Simulation summary

DFT (r2SCAN) predicts that tetragonal LuAgS2 (I41md) (at 6 gigapascals) has a volume per atom of 19.5 Å3/atom. DFT (PBEsol) predicts that tetragonal AgCu2PSe4 (I-42m) has a volume per atom of 21.2 Å3/atom.